r2SCAN gives RbLiMgO2 (C2/m) a mean distance from Rb to its 20 nearest neighbours of 3.292 Å.